## ordered Hf0.75Zr0.25O2 in P-42m, tetragonal, -2.4% equibiaxial strain in (001)
GGA-PBEsol results
ε⊥ (normal to the (001) plane): 1.188 %